First-principles data

Formula & Symmetry & System & Method & Isotropic HFCC for ¹³C [MHz] & Dipolar ¹³C hyperfine coupling constant T (A∥ = a$_{iso}$ + 2T) [MHz] & N↑ − N↓ in the atom's Voronoi cell [electrons] \\
\hline
cubic carbon & Fd$\bar{3}$m & Cr$_\text{C}$ center, charge -1, spin 1/2, about D2d symmetry, nucleus: C with 4 C at 1.52 to 1.54 Å, 5.05 Å from the atom with the most spin, mean of 4 alike & HSE06 & 1.21 & 0.14 & 0.001 \\
4H-SiC & P63mc & Ga on Si's site next to O on C's site, 4H polytype, charge 0, spin 1/2, on the hexagonal site of Si and the quasi-cubic site of C, about C1 symmetry, nucleus: C with 4 Si at 1.88 to 1.89 Å, 4.58 Å from the atom with the most spin & PBEsol on HSE06 geometries & 30.4 & 1.16 & 0.017 \\